Simulation summary

Within HSE06-D3(BJ)//r2SCAN+rVV10, the etch step (*O)3SiF + CF3(g) → (*O)2SiF(CF3) + *O• (CF3• breaking the Si-O back bond, from the Si side) on F-terminated α-cristobalite SiO₂(101) (4.9 F nm⁻²) (supercell cross-section 1.63 nm²) (remark: not checked against measurements) is found to have an adsorption energy before reaction (negative if bound) of -0.13 eV and a reaction energy (from the separated reactants to the product) of 2.33 eV.

Within HSE06 hybrid DFT, an O vacancy near the interface of monoclinic ZrO2(001) on amorphous SiO2 (6.2 Å into the amorphous SiO2 from interface 2, at a site bonded to 2 Si) (remark: one site in one model; shallow levels aren't counted; includes a wider rearrangement of the stack) is found to have a stable charge with the Fermi level at the VBM of monoclinic ZrO2 of 2 e and a stable charge with the Fermi level at the CBM of monoclinic ZrO2 of 0.00 e.

Within HSE06 hybrid DFT, HfO₂ with the monoclinic P21/c structure and dual cation substitution by Sc (6.25%) and Mo (3.12%) (stress-free, Hf₂₉Sc₂MoO₆₄ SQS supercell, one configuration) (remark: not checked against measurements) is found to have a shortest edge of the pseudocubic cell of 5.118 Å, a middle edge of the pseudocubic cell of 5.164 Å and a longest edge of the pseudocubic cell of 5.301 Å.

Ge on Ga's site next to a vacancy of N in wurtzite GaN (space group P63mc) (net spin 1 μB at charge +1 and 0 μB at charge 0) was studied in HSE06 hybrid DFT, where its transition level above valence band (+1/0) equals 2.47 eV and its transition level below conduction band (+1/0) equals 0.74 eV.

Within HSE06 hybrid DFT, the (Ca_Hf–N_O) defect complex in monoclinic HfO₂ (space group P2₁/c, #14) (charge +2, spin 1/2, on the O site with 3 Hf at a mean 2.08 Å, about C1 symmetry, nucleus: O with 1 N at 1.35 Å, 2 Hf at 2.17 to 2.55 Å and 1 Ca at 2.26 Å, 1.35 Å from the atom with the most spin) is found to have an isotropic ¹⁷O hyperfine coupling a of -16.0 MHz, an axial ¹⁷O hyperfine coupling b (A∥ = a + 2b) of -29.0 MHz, a quadrupole coupling eQVzz/h of ¹⁷O of -12.2 MHz, a field-gradient asymmetry η of 0.44, a net spin on the atom (in its Voronoi cell) of 0.155 electrons and a net s spin on the atom (in its PAW sphere) of 0.003 electrons.

An O atom (bonded to 3 Ga; 3.71 Å from the defect) at interstitial H (charge +1; as a hydroxyl; nearest metals Ga at 2.3 Å, Ga at 2.4 Å, Ga at 2.6 Å, Zn at 2.6 Å and Ga at 3.1 Å) in amorphous Ga-Zn-O with Ga:Zn = 5:1 was studied in LAK on r2SCAN geometries (remark: such values missed their lab check; a learned potential made the glass), where its quadrupole coupling C_Q of ¹⁷O equals 4.99 MHz.

The (O_S–Ta_Mo) defect complex in molybdenite (MoS₂) (space group P6₃/mmc, #194) (2H polytype, at the measured lattice, charge -1, atom: O with 1 Ta at 2.06 Å and 2 Mo at 2.08 Å, part of the defect) was studied in PBEsol ΔSCF on r2SCAN geometries (remark: such values missed their lab check), where its core-level O 1s binding-energy shift (relative to O on S's site at charge 0) equals -0.51 eV.

Within HSE06 hybrid DFT, an In vacancy near the interface of pseudomorphic In₀.₅Ga₀.₅As on InP(001) (6.7 Å deep in InP, measured from interface 1, 4-fold coordinated by P) (remark: one site in one model; the defect moves or rebonds away from this site) is found to have a net spin moment (charge state -1) of 0.00 μB and a shortest distance across the vacancy, P-P (charge state -1) of 2.26 Å.

The reaction Al(C2H5)* + 2 F* → Al vacancy + AlF2(C2H5)(g) at a top Al atom (originally bonded to 6 F) on α-AlF3(01-12) at its sixfold site (1.92 nm² cell) was studied in HSE06-D3(BJ)//r2SCAN+rVV10 (remark: not checked against measurements), where its desorption energy of the etch product equals 5.00 eV.

gaseous TiH (name: titanium monohydride) was studied in ωB97M-V//ωB97X-D3(BJ), where its adiabatic electron affinity equals 0.67 eV.

an added Ni atom in a-Al₃O₃N (ensemble mean over amorphous models, lowest-energy site in each) was studied in r2SCAN+rVV10 on r2SCAN geometries (remark: not checked against measurements; a learned potential made the glass), where its transition level above valence band (+3/+2) equals 0.07 eV, its transition level above valence band (+2/+1) equals 1.41 eV, its transition level above valence band (+1/0) equals 2.14 eV and its transition level above valence band (0/-1) equals 3.59 eV.

Within rev-vdW-DF2, Al(hfac)(CH3) adsorbed on Al/Cu-terminated η2-CuAl(001) (axes b < c < a) (hfac: hexafluoroacetylacetonate) (remark: this method missed its lab check) is found to have a formation energy (against Al(s), CH4(g), H2O(g), HF(g) and H2(g)) of 5.80 eV.